DFT results

| crystal | symmetry | case | theory | E_vac − EF [eV] |
|---|---|---|---|---|
| (010)-oriented Al10Ru2Y surface | Cmcm | - | r2SCAN | 4.38 |
| NaAg2In5 | Immm | (101) surface | r2SCAN | 3.85 |
| (111)-oriented NiSc2As surface | P21/m | without spin polarization | PBEsol | 3.71 |
| (111)-oriented IrMoTi2 surface | Fm-3m | - | r2SCAN | 3.65 |
| (103)-oriented TlDy2 surface | Pmmn | - | r2SCAN | 3.51 |
| (210)-oriented Al2Th surface | Fd-3m | - | r2SCAN | 3.62 |
| (11-21)-oriented TaGeSi surface | P3212 | - | r2SCAN | 4.39 |
| Dy3TlS | Pnma | (110) surface | r2SCAN+rVV10 | 3.12 |
| (10-1)-oriented Nb2Ta4C5 surface | C2/m | - | r2SCAN | 3.65 |
| (013)-oriented Au7Pd3Li2 surface | Fmmm | - | r2SCAN+rVV10 | 4.91 |
| (221)-oriented AuCu3-type In3Sc surface | Pm-3m | - | r2SCAN | 4.00 |
| (01-11)-oriented anti-CdI2-type dititanium oxide surface | - | - | r2SCAN | 3.50 |
| (110)-oriented Al4Au3Th2Si2 surface | Cmmm | - | r2SCAN | 4.09 |
| Zr5AlSn2 | I4/mcm | (101) surface | PBEsol | 3.71 |
| ScZr2In | I4/mmm | (112) surface | PBEsol | 4.00 |
| (10-1)-oriented Ti2Bi5O12 surface | C2/m | - | r2SCAN | 5.08 |